First-principles data

Q: What does r2SCAN give for Al2InScN4 (space group P-4m2) (at 15 GPa)?
A: The unit cell dimension a is 3.201 Å, the lattice constant c is 9.127 Å, the crystallographic density Dx is 4.790 g/cm^3, the ⟨dNN⟩ is 1.921 Å, the minimum first-shell distance around In is 2.094 Å and the longest In–X distance (X = first-shell neighbor) is 2.094 Å.

Task: estimate the MGGAC result for BeCdZn2S4 (space group R3m).
Answer: effective mass of electrons 0.28 mₑ